Calculated properties

MgZn<sub>3</sub>Te<sub>4</sub> [P-43m], biaxially strained by -1.5% in the (110) plane
functional: LDA
energy relative to the unstrained cell: 3.232 meV/atom
mean in-plane stress, positive in tension: -1.183 GPa

ScZn<sub>2</sub>SbO<sub>6</sub> [R3], +3.6% uniaxial deformation along [0001]
functional: PBEsol
energy relative to the unstrained cell: 8.383 meV/atom
uniaxial stress, positive in tension: 6.819 GPa

Y<sub>2</sub>CN<sub>2</sub>O<sub>2</sub> [P-3m1], shear strain of +6.75% between the [11-20] and [1-100] directions
functional: SCAN+rVV10
energy relative to the unstrained cell: 10.04 meV/atom
shear stress: 3.281 GPa

MgCd<sub>3</sub>S<sub>2</sub>Se<sub>2</sub> [R3m], biaxially strained by -1% in the (0001) plane
functional: LDA
energy relative to the unstrained cell: 1.709 meV/atom
mean in-plane stress, positive in tension: -1.328 GPa